First-principles data

| Compound | Space group | System | Method | Remark | Result |
|---|---|---|---|---|---|
| IrO₂ | - | thin (100)-oriented layer, about 11 Å thick, with S for the outermost O | DFT (PBEsol) | - | density of states within about 0.2 eV of the Fermi level 0.613 states/eV per atom |
| LuGa3 | Pm-3m | (111) surface, 7.2 Å film | DFT (PBEsol) | doubtful | density of states within about 0.2 eV of the Fermi level 0.584 states/eV per atom |
| TiSe | Pnma | (001) surface, 6.3 Å film | PW91 | - | density of states within about 0.2 eV of the Fermi level 0.969 states/eV per atom |
| Zr3TiN2 | Amm2 | (010) surface, 15.4 Å film | r2SCAN meta-GGA | - | density of states within about 0.2 eV of the Fermi level 0.705 states/eV per atom |
| orthorhombic CoNiGeSi | Pmc2₁ | (010) surface plane, 11.6 Å film | r2SCAN meta-GGA | - | density of states within about 0.2 eV of the Fermi level 0.335 states/eV per atom |
| CaCo₂As₂ | - | thin (101)-oriented layer, about 11 Å thick (on the ordered crystal's own axes) | DFT (PBE) | - | density of states within about 0.2 eV of the Fermi level 0.758 states/eV per atom; spin polarisation near the Fermi level 17.54 %; largest spin moment on one atom 0.438 μB |
| rocksalt ScSb | Fm3̄m | (001) surface plane, 17.7 Å film | RPBE | - | density of states within about 0.2 eV of the Fermi level 0.155 states/eV per atom |
| RuP | - | thin (100)-oriented layer, about 8 Å thick, with Sb for the outermost P | DFT (PBEsol) | - | density of states within about 0.2 eV of the Fermi level 0.767 states/eV per atom |
| ZrMo2N3 | Cmc21 | (010) surface, 7.5 Å film | r2SCAN meta-GGA | - | density of states within about 0.2 eV of the Fermi level 0.548 states/eV per atom |
| hexagonal TaNbP₂ | P6̄m2 | (112̄0) surface plane, 10.0 Å film | DFT (PBE) | - | density of states within about 0.2 eV of the Fermi level 0.527 states/eV per atom |
| trigonal AgCu₂ | P3̄m1 | (101̄0) surface plane, 11.7 Å film | r2SCAN meta-GGA | - | density of states within about 0.2 eV of the Fermi level 0.279 states/eV per atom |
| hexagonal NiMoP₂ | P6₃/mmc | (112̄0) surface plane, 8.3 Å film | r2SCAN meta-GGA | - | density of states within about 0.2 eV of the Fermi level 0.525 states/eV per atom |
| Ag | - | - | BLYP | - | density of states within about 0.2 eV of the Fermi level 0.277 states/eV per atom; mean Fermi velocity 14.29 10⁵ m/s |
| orthorhombic RhGe | - | (100) surface plane, 8.6 Å film | DFT (PBEsol) | - | density of states within about 0.2 eV of the Fermi level 0.681 states/eV per atom |
| trigonal PbSnSSe | P3m1 | - | DFT (PBE) | - | density of states within about 0.2 eV of the Fermi level 0.078 states/eV per atom |
| rock-salt TiN | Fm-3m | (001) surface, 12.7 Å film | SCAN | - | density of states within about 0.2 eV of the Fermi level 0.358 states/eV per atom |
| trigonal InAlNSb | P3m1 | - | r²SCAN+SOC | - | density of states within about 0.2 eV of the Fermi level 0.181 states/eV per atom |
| AgCu2Sn | - | (100) film, about 9 Å thick (on the ordered crystal's own axes), with Ta for the outermost Sn | r2SCAN meta-GGA | - | density of states within about 0.2 eV of the Fermi level 0.590 states/eV per atom |
| rutile VO2 | P42/mnm | (100) surface, 4.6 Å film | DFT-LDA | doubtful | density of states within about 0.2 eV of the Fermi level 0.973 states/eV per atom |
| trigonal TiTa₂ | P3̄m1 | (0001) surface plane, 8.5 Å film | vdW-DF2 | - | density of states within about 0.2 eV of the Fermi level 1.598 states/eV per atom |
| Cd4S3Te | R-3m | (11-20) surface, 5.8 Å film | DFT (PBEsol) | - | density of states within about 0.2 eV of the Fermi level 0.417 states/eV per atom |
| Ti4HgPbC2 | P-6m2 | - | DFT (PBE) | - | density of states within about 0.2 eV of the Fermi level 0.396 states/eV per atom |
| PbRuO4 | P-421m | (100) surface, 7.1 Å film | DFT (PBE) | - | density of states within about 0.2 eV of the Fermi level 0.477 states/eV per atom |
| MoB₂ | - | thin (112̄0)-oriented layer, about 11 Å thick, with Nb for the outermost Mo | r2SCAN meta-GGA | - | density of states within about 0.2 eV of the Fermi level 0.414 states/eV per atom |